Simulation summary

uncovered (0001) face of ruthenium, band of the in-plane vibration of H bonded to three Ru (the higher in wavenumber of 2 such; one mode per cell) at the reacting site after the step NH3 → NH2* + H* (NH3 dissociates at a bond to H), supercell cross-section 1.0 nm²
functional: rev-vdW-DF2
remark: not checked against measurements; the product may have lower forms
infrared intensity (per cell, field normal to the surface): 0.3 km/mol

otherwise H-covered 3C-SiC(001)-2×1, band of the bend of SiH bonded to two C and Si (the higher in wavenumber of 2 such; one mode per cell) at the reacting site after the step C2H2(g) → C2H2* (at the two atoms of one dimer (bare Si and bare Si)), supercell cross-section 1.5 nm²
functional: r2SCAN+rVV10
remark: not checked against measurements; the product may have lower forms; less sure, as it couples to atoms that were held
infrared intensity (per cell, field normal to the surface): 0.0 km/mol

H-terminated Si(100)-(2×1) (one H per dimer atom), band of the umbrella of CH3 bonded to O (mixed with the antisymmetric deformation of CH3 bonded to O; 3 modes per cell) at the reacting site after the step Si-H* + Si(nPr)(OMe)3 → Si-Si(nPr)(OMe)2* + MeOH, supercell cross-section 1.2 nm²
functional: r2SCAN+rVV10
remark: not checked against measurements; this method's intensities are noisy on Si and Ge, and weak ones by twofold or more; the product may have lower forms
infrared intensity (per cell, field normal to the surface): 1.0 km/mol

amorphous SiO$_{2}$ surface with 4.1 OH groups per nm², band of the bend of OH bonded to Si (mixed with the Si-O stretch of OH bonded to Si; motion of the slab's own bonds; the lower in wavenumber of 2 such; one mode per cell) at the reacting site before the step O-SiHCl2* + H2O → O-SiHCl(OH)* + HCl (earlier: SiHCl3 binds at O-H and loses Cl as HCl), supercell cross-section 1.5 nm²
functional: r2SCAN+rVV10
remark: not checked against measurements; one small patch, and a learned potential made the glass
infrared intensity (per cell, field normal to the surface): 0.5 km/mol

hydroxylated wurtzite ZnO(10-10), with 3.0 terminal OH, 3.0 bridging OH and 3.0 H2O per nm², band of the Zn-O stretch of OH2 bonded to Zn (mixed with the skeletal bend at Zn bonded to four O; 4 modes per cell), 1.3 nm² cell
functional: PBEsol
remark: not checked against measurements
infrared intensity (per cell, field normal to the surface): 19 km/mol

hydroxylated m-HfO$_{2}$($\bar{1}$11) surface (OH coverage: 2.3 nm⁻² terminal, 2.3 nm⁻² bridging), band of the symmetric C-H stretch of CH2 bonded to C and S (one mode per cell) at the reacting site after the step OH* + EtSH → SEt* + H2O, supercell cross-section 1.3 nm²
functional: rev-vdW-DF2
remark: not checked against measurements; the product may have lower forms
infrared intensity (per cell, field normal to the surface): 2.8 km/mol

surface-hydroxylated α-Al$_{2}$O$_{3}$(0001) with bridge-bonded OH at an areal density of 15.3 nm⁻², band of the bend of OH bonded to two Al (mixed with the symmetric N-C stretch of CH3 bonded to N; rock of CH3 bonded to N; the higher in wavenumber of 2 such; 2 modes per cell) at the reacting site after the step O-H* + SiMe2(NMe2)2 → O-SiMe2(NMe2)* + HNMe2, supercell cross-section 1.4 nm²
functional: PBEsol
remark: not checked against measurements; the product may have lower forms
infrared intensity (per cell, field normal to the surface): 25 km/mol

H-terminated Si$_{0.5}$Ge$_{0.5}$(100)-(2×1) (one H per dimer atom), band of the Ge-H stretch of GeH bonded to three Si (one mode per cell) at the reacting site after the step Si-H* + MoO2Cl2 → Si-MoO2Cl* + HCl, supercell cross-section 1.2 nm²
functional: PBEsol
remark: not checked against measurements; one random arrangement of the alloy; the product may have lower forms; rough, from few k-points
infrared intensity (per cell, summed over both in-plane directions): 18 km/mol

GaN(0001) with a full mixed monolayer on the first-layer Ga atoms (75% OH, 25% H$_{2}$O), band of the torsion of OH2 bonded to Ga (the 2nd highest in wavenumber of 3 such; one mode per cell), supercell cross-section 1.0 nm²
functional: r2SCAN+rVV10
remark: not checked against measurements; the slab has an unscreened polarization field
infrared intensity (per cell, field normal to the surface): 0.0 km/mol

clean Ge(001)-2×1, band of the wag of SiH2 bonded to Ge and Si (mixed with the twist of SiH2 bonded to Ge and Si; one mode per cell) at the reacting site after the step Si2H6(g) → Si2H5* + H* (at neighbouring atoms of two dimers in one row (bare Ge and bare Ge)), 2.6 nm² cell
functional: PBEsol
remark: not checked against measurements; the product may have lower forms
infrared intensity (per cell, field normal to the surface): 18 km/mol

H-terminated diamond(111) (one H per surface C atom), band of the C-H stretch of CH bonded to three C (3 modes per cell) at the reacting site after the step C-H* + SiMe3(NMe2) → C-SiMe3* + HNMe2, supercell cross-section 0.9 nm²
functional: r2SCAN+rVV10
remark: not checked against measurements; the product may have lower forms
infrared intensity (per cell, field normal to the surface): 0.0 km/mol

a-Si$_{3}$N$_{4}$ with NH$_{2}$ and NH surface densities of 4.3 and 4.3 nm⁻², band of the rock of NH2 bonded to Si (the higher in wavenumber of 2 such; one mode per cell), supercell cross-section 1.2 nm²
functional: PBEsol
remark: not checked against measurements; one small patch, and a learned potential made the glass
infrared intensity (per cell, field normal to the surface): 5.7 km/mol

amorphous Ta$_{2}$O$_{5}$ surface with 4.7 OH groups per nm², band of the O-H stretch of OH bonded to two Ta (the lower in wavenumber of 2 such; one mode per cell), supercell cross-section 1.3 nm²
functional: PBEsol
remark: not checked against measurements; one small patch, and a learned potential made the glass; rough, from few k-points
infrared intensity (per cell, summed over both in-plane directions): 120 km/mol

uncovered (110) face of tungsten, band of the in-plane vibration of H bonded to three W (the lower in wavenumber of 2 such; one mode per cell) at the reacting site before the step Cl* + H* → HCl (earlier: HCl dissociates at a bond to H), supercell cross-section 1.1 nm²
functional: PBEsol
remark: not checked against measurements
infrared intensity (per cell, field normal to the surface): 0.0 km/mol